Within r2SCAN, a Ge–H defect pair (Ge_{Ga}–H_{i}) in monoclinic gallium(III) oxide (in its lowest form at each charge) (remark: not checked against measurements) is found to have a P_min (q = 0), lowest principal value of the elastic dipole tensor P_ij (P > 0 for expansion) of -0.7 eV, an intermediate eigenvalue of the elastic dipole tensor in charge state 0 (positive for lattice expansion) of 5.4 eV and a maximum eigenvalue of the elastic dipole tensor P_ij for q = 0 (positive = expansive) of 7.7 eV.
Within r2SCAN, an O atom (bonded to 3 In; 3.26 Å from the defect) at an O vacancy (charge 0; the missing O was bonded to 3 In; nearest metals In at 1.5 Å, In at 1.9 Å, In at 2.6 Å, In at 3.0 Å and In at 3.5 Å) in amorphous oxide with a metal composition of In:Ga:Zn = 10:1:1 (remark: such values missed their lab check; a learned potential made the glass) is found to have a nuclear quadrupole coupling constant C_Q of ¹⁷O of 5.40 MHz and an EFG asymmetry parameter η of 0.47.
Within LAK on r2SCAN geometries, an O atom (bonded to 2 Ga and 2 Zn at 1.88 to 2.12 Å) in amorphous oxide with a metal composition of In:Ga:Zn = 2:1:2 (defect-free, quenched sample 2) (remark: such values missed their lab check; a learned potential made the glass) is found to have a nuclear quadrupole coupling constant C_Q of ¹⁷O of -2.92 MHz.
H2 adsorbed on a full inhibitor layer of (dimethylamino)trimethylsilane (bound by SiMe3(NMe2) + H* → SiC3H9* + C2H7N; 2.7 per nm²) on amorphous MoO3 with 4.1 OH per nm² (a model of molybdenum's native oxide) (1.46 nm² cell, gas at 10 Pa) was studied in transition-state theory on HSE06-D3(BJ)//r2SCAN+rVV10 (remark: r2SCAN+rVV10 missed its lab check on layers' densities and losses; one patch of a glass that a learned potential made), where its log10(equilibrium coverage) of the molecularly adsorbed species at 250 °C, as a fraction of sites and with reactions neglected equals -9.3.
Ti-doped polar orthorhombic ZrO2 (Pca2₁) with Ti on 6.25% of cation sites (clamped to the polar phase's (001) plane at 0% biaxial strain, in its own lowest orientation, one quasi-random Zr30Ti2O64 cell) was studied in r2SCAN+rVV10, where its ECN(Ti) equals 5.7, its d_mean(Ti), bond length equals 2.004 Å, its ECN(Zr) equals 6.7, its d_mean(Zr), bond length equals 2.143 Å, its ECN(O) equals 3.3 and its d_mean(O), bond length equals 2.131 Å.
gaseous AlI3 (name: aluminium triiodide) was studied in r2SCAN-D4//ωB97X-D3(BJ), where its first adiabatic ionization energy equals 9.19 eV.
Within scalar-relativistic PBE0, a pair of neutral N and Sc atoms in vacuum (lowest electronic state found, classical scattering by the repulsive part of the potential, by centre-of-mass energy) (remark: not checked against measurements) is found to have a cross section for momentum transfer at an energy of 100 eV of 1.96 Å².
Within LAK on r2SCAN geometries, an O atom (bonded to 4 In; 3.74 Å from the defect) at an O vacancy (charge 0; the missing O was bonded to 3 In; nearest metals In at 1.4 Å, In at 2.1 Å, In at 2.4 Å, In at 3.3 Å and In at 3.3 Å) in amorphous ternary oxide containing indium and zinc in a mole ratio of 2 to 1 (remark: such values missed their lab check; a learned potential made the glass) is found to have a nuclear quadrupole coupling constant C_Q of ¹⁷O of -1.87 MHz.
Within BEEF-vdW on rev-vdW-DF2 geometries, an ordered monolayer of the sulfonic acid C6H6O3S (R-SO3H → RSO3* + H*, R = phenyl, H* on a surface anion) on bare (111) surface of Cu2O (remark: this kind of calculation missed its lab check; a non-stoichiometric surface may be more stable; at one density or more, not every molecule is bonded to the surface; at one density or more, protons moved, so the layer isn't quite the equation's product; at one density or more, includes a rearrangement of the surface) is found to have a molecular surface concentration (3.23 or 4.84, whichever has the lower energy per molecule) of 3.23 molecules/nm².
Within r2SCAN+rVV10, an isolated slab with 6 metal-atom layers built from bulk ferroelectric Pca21 ZrO2 in the (010) orientation (polar axis c, with 3 H2O taken up on each face per 27 Å² cell) (remark: not checked against measurements) is found to have an average Bader charge of surface H2O not bonded to any cation of 0.00 e.
The etch step (*CH2)(*O)2SiF + HF(g) + NH3(g) → (*CH2)(*O)SiF2 + *OH + NH3(g) (HF breaking the Si-O back bond, with NH3 as the proton's relay; CH2 in place of one of the site's O neighbours) on α-cristobalite SiO2(101) with 4.9 single silanols per nm² (1.63 nm² cell) was studied in HSE06-D3(BJ)//r2SCAN+rVV10, where its calculated energy gap E_g of the thin slab with its surface states prior to the reaction equals 7.75 eV, its slab HOMO energy vs. vacuum before the reaction step equals -9.10 eV, its lowest unoccupied level of the slab relative to the vacuum level before reaction equals -1.35 eV, its calculated E_g (thin slab with surface states, after the step, any gaseous product desorbed) equals 7.49 eV, its E_HOMO of the reacted slab (E_vac = 0, any gas product removed) equals -8.89 eV and its vacuum-referenced energy of the slab's lowest unoccupied state after reaction and desorption of any volatile product equals -1.40 eV.
Within harmonic transition-state theory on r2SCAN+rVV10//rev-vdW-DF2, the loss of one O atom from adsorbed HCOOH to the Rh(111) surface, leaving CHOH* and O*, at a CH2CHCH2 precoverage of 3.0 per nm² (1.01 nm² cell) (remark: the same calculation in rev-vdW-DF2 missed its lab check on clean surfaces' barriers; the slab's lower magnetic state isn't used) is found to have a decadic logarithm of the forward rate coefficient in s⁻¹ at 200 °C of 3.7, a decadic logarithm of the forward rate coefficient in s⁻¹ at 300 °C of 5.2, a decadic logarithm of the forward rate coefficient in s⁻¹ at 400 °C of 6.3, a 300 °C reverse rate constant per site at unit coverages, log10(k/s⁻¹) of 5.6 and a log10 of the reactive sticking coefficient at 300 °C, neglecting site blocking by the layer of -5.3.
Within r2SCAN, an O atom (bonded to 3 In; to 3 In and 1 Zn without the defect; 2.51 Å from the defect) at an O vacancy (charge 0; the missing O was bonded to 2 In and 1 Ga; nearest metals Ga at 1.5 Å, In at 1.8 Å, In at 2.5 Å, Ga at 3.4 Å and Zn at 3.5 Å) in amorphous In-Ga-Zn oxide (In:Ga:Zn = 3:1:2) (remark: such values missed their lab check; a learned potential made the glass) is found to have a nuclear quadrupole coupling constant C_Q of ¹⁷O of 3.43 MHz and an EFG asymmetry parameter η of 0.86.
gaseous MnI(CO) (name: carbonyliodomanganese) was studied in PBE0-D3(BJ)//ωB97X-D3(BJ) (remark: not checked against measurements; not a one-electron transition, so may not be a spectrum's first strong band; probably a little low, as the bonds to iodine come out too short), where its EA_v equals 1.02 eV.
Within PBEsol, the band of the bend of SiH bonded to Ge (mixed with the bend of SiH bonded to three Si; one mode per cell) at the reacting site after the step SiH3* → SiH* + H2(g) (at two bonded surface atoms (Ge-SiH3 and Ge-H)) on otherwise H-passivated (110) surface of Si (1.3 nm² cell) (remark: not checked against measurements; the product may have lower forms) is found to have an infrared intensity I_⊥ (per cell, field perpendicular to the surface plane) of 0.7 km/mol.
Co impurity in cubic RuAl (ruthenium aluminide) (Pm-3m) (rich limits set by the pure elements or spontaneous vacancies, ignoring other compounds) was studied in PBEsol on r2SCAN geometries (remark: the same calculation in r2SCAN missed its lab check; this route is in doubt), where its activation energy for Ru-vacancy-mediated diffusion at equilibrium under Ru-rich conditions, referenced to the most stable site equals 4.11 eV, its activation energy for Al-vacancy-mediated diffusion at equilibrium under Ru-rich conditions, referenced to the most stable site equals 6.38 eV, its activation energy for Ru-vacancy-mediated diffusion at equilibrium under Al-rich conditions, referenced to the most stable site equals 2.86 eV and its activation energy for Al-vacancy-mediated diffusion at equilibrium under Al-rich conditions, referenced to the most stable site equals 10.13 eV.
an antiparallel bilayer of InSe in AbbA CbbC stacking (sites lettered from the bottom, anions in capitals) was studied in LDA (remark: not checked against measurements), where its E_VBM − E_vac (top side) equals -5.750 eV and its CBM energy referenced to the top-surface vacuum level equals -4.734 eV.
An O atom (bonded to 1 Ga and 3 Zn at 1.87 to 2.04 Å) in amorphous oxide with a metal composition of In:Ga:Zn = 1:1:4 (defect-free, quenched sample 3) was studied in r2SCAN (remark: such values missed their lab check; a learned potential made the glass), where its nuclear quadrupole coupling constant C_Q of ¹⁷O equals 2.44 MHz and its EFG asymmetry parameter η equals 0.68.
gaseous MoCp(CO) (name: carbonyl(cyclopentadienyl)molybdenum) was studied in PBE0-D3(BJ)//ωB97X-D3(BJ) (remark: a ground state's spin is unsure), where its IE_v equals 6.58 eV and its first adiabatic ionization energy equals 6.41 eV.
Within r2SCAN, a N-on-Si antisite in β-silicon nitride (in its lowest form at each charge) (remark: the supercell may bias an open shell's anisotropy; not checked against measurements) is found to have a P_min (q = 0), lowest principal value of the elastic dipole tensor P_ij (P > 0 for expansion) of -16.1 eV, an intermediate eigenvalue of the elastic dipole tensor in charge state 0 (positive for lattice expansion) of -11.7 eV and a maximum eigenvalue of the elastic dipole tensor P_ij for q = 0 (positive = expansive) of 2.9 eV.
Within r2SCAN, an additional copper atom in the amorphous W2C matrix (relaxed from the largest voids, mean over sites) (remark: a learned potential made the glass) is found to have a Bader charge of Cu at the transition state of the easiest hop of 0.00 e, a volume of the Bader basin of Cu at the easiest hop's saddle of 10.9 Å³, a Cu magmom at the transition state of the easiest hop of 0.0 Bohr magnetons and a d_NN(Cu) at the saddle point of the lowest-barrier hop of 2.02 Å.
A B–vacancy defect pair (B_{Ge}–V_{Si}) in zinc-blende Si0.5Ge0.5 (an ordered alloy, charge -1, spin 1, about C3v symmetry, nucleus: Si with 4 Ge at 2.40 to 2.42 Å, 2.42 Å from the atom with the most spin, mean of 6 alike) was studied in PBEsol on HSE06 geometries (remark: the ground state is unsure), where its Voronoi spin population of the atom equals 0.057 electrons.
the gas-phase protolysis ScBr3 + HCOOH → Sc(HCOO)Br2 + HBr was studied in PW6B95-D3(BJ)//ωB97X-D3(BJ) (remark: the same calculation in ωB97M-V missed its lab check on activation energies; the saddle lies below the separated products), where its activation enthalpy at 298 K relative to the separated reactants on the singlet surface equals -58.6 kJ/mol.
Within ωB97M-V without VV10//ωB97X-D3(BJ), gaseous SrI (name: strontium monoiodide) (remark: not checked against measurements) is found to have a static isotropic electronic polarizability α_iso of 26.9 Å³.
an isolated slab with 6 metal-atom layers built from bulk ferroelectric Pca21 Hf0.5Zr0.5O2 in the (010) orientation (polar axis c, Hf and Zr in alternate planes, with 1 × (O added as a peroxide) on each face per 27 Å² cell) was studied in r2SCAN on r2SCAN+rVV10 geometries (remark: not checked against measurements), where its surface energy (mean of both faces, relative to the crystal and free O2 at 0 K) equals 2.0 J/m², its relative energy (references: bulk monoclinic P21/c and free O2, 0 K) equals 610.6 meV per cation, its bulk energy of the parent phase with respect to monoclinic P21/c bulk equals 54.6 meV per cation, its ΔE_rxn for bare film + O2 → surface peroxide, per O added (negative if exothermic) equals 0.084 eV and its magnitude of the vacuum potential step across the slab equals 0.11 eV.
An O atom (neighbours Ga at 1.80 Å (which has 4 O), In at 2.14 Å (6 O), In at 2.15 Å (5 O)) in amorphous oxide with a metal composition of In:Ga:Zn = 1:2:1 (defect-free, quenched sample 1) was studied in LAK ΔSCF on r2SCAN geometries (remark: not checked against measurements; a learned potential made the glass), where its ΔBE(O 1s) relative to the O mean in the defect-free film equals -0.36 eV.
Within r2SCAN molecular dynamics, one impact of a neutral 5 eV F atom on fluorinated monoclinic HfO2(-111) surface with 18.3 F atoms per nm² (incident along the normal, on a line that passes 1.14 Å from F 1.0 Å above the top and 1.30 Å from Hf 0.5 Å below the top, slab at 0 K, at the moment of the greatest force on the projectile) (remark: one trajectory, not a mean) is found to have a force F exerted on the projectile of 6.8 eV/Å, a distance between the projectile and the nearest F atom of 1.58 Å and a projectile depth below the topmost host atom (negative if above) of -1.84 Å.
Within LAK on r2SCAN geometries, an O atom (bonded to 1 In and 2 Ga; to 2 In and 2 Ga without the defect; 3.82 Å from the defect) at an O vacancy holding two H (charge +2; as one H on metal and a hydroxyl; the missing O was bonded to 4 In; nearest metals In at 2.1 Å, In at 2.2 Å, In at 2.3 Å, In at 2.6 Å and In at 3.6 Å) in amorphous ternary oxide containing indium and gallium in a mole ratio of 2 to 1 (remark: such values missed their lab check; a learned potential made the glass) is found to have a nuclear quadrupole coupling constant C_Q of ¹⁷O of 4.58 MHz.
oxygen vacancy near the a-HfO2/a-InGaZnO4 interface (2.6 Å into the amorphous InGaZnO4 from interface 2, total charge 0, reaction: the O vacancy + H2 → 2 H on its cations) was studied in r2SCAN (remark: one path at one site in one model; only H's modes are counted; not checked against measurements), where its ZPE correction to the forward barrier (H) equals -0.118 eV, its ΔZPE of the forward barrier for D equals -0.083 eV, its zero-point energy correction to the reverse barrier for hydrogen equals -0.039 eV, its zero-point correction to the reverse barrier with deuterium equals -0.028 eV, its zero-point energy of the products minus that of the reactants, with hydrogen equals -0.079 eV and its difference in zero-point energy between products and reactants, with deuterium equals -0.056 eV.
Within transition-state theory on HSE06-D3(BJ)//r2SCAN+rVV10, the etch step (*Ge)2(*GeH)GeH + HF(g) + H2O(g) → (*Ge)2(*GeH)GeF + H2(g) + H2O(g) (HF replacing H, with H2O as the proton's relay) on hydrogen-passivated Ge(100)-2×1 surface with one hydrogen atom on each dimer atom (1.28 nm² cell) (remark: r2SCAN+rVV10 missed its lab check on barriers) is found to have a decadic logarithm of the barrier-crossing rate constant in s⁻¹ from the adsorbed state at 25 °C of -13.2, a decadic logarithm of the barrier-crossing rate constant in s⁻¹ from the adsorbed state at 250 °C of -2.3 and a decadic logarithm of the barrier-crossing rate constant in s⁻¹ from the adsorbed state at 600 °C of 3.4.
Within r2SCAN, a stack of monoclinic HfO2(010) between Mo(110) electrodes (interface 2) (remark: one small model of the interface; the same calculation in HSE06 failed its lab check on electron barriers) is found to have a barrier for holes between the metal Fermi level and the oxide valence band edge of 3.44 eV.
the gas-phase dissociative electron attachment e⁻ + CH2C≡CH → CHCCH⁻ + H (parent molecule: propargyl radical) was studied in r2SCAN-D4//ωB97X-D3(BJ) (remark: not checked against measurements), where its minimum energy thermochemically required for the reaction at 0 K equals 2.88 eV.